DFT results

triclinic C5H5CoN5O3 (#2), (001) face, top layer H, then HO, from the bulk band edges / r²SCAN+rVV10 / ionization energy 4.90 eV
orthorhombic Zn2AlO2N (#36), neutral vacant oxygen site, O-rich / r2SCAN / formation energy 5.20 eV
CdIn4As4S (R3m), Cd vacancy, in the growth that favours it most / r²SCAN+rVV10 with HSE06 band edges / formation energy with Fermi level in mid gap 1.98 eV
orthorhombic C3H6KO7P (#19), (001) face, top layer H, then half a plane of H, O (out of CO), H, C (out of CO), half a plane of H and CP, from the bulk band edges / HSE06 / electron affinity 0.21 eV